DFT results

| Formula | Symmetry | Theory | Average bond length from Nb to its 9 closest atoms [Å] |
|---|---|---|---|
| NbSb2 | C2/m | GGA-PBEsol | 2.917 |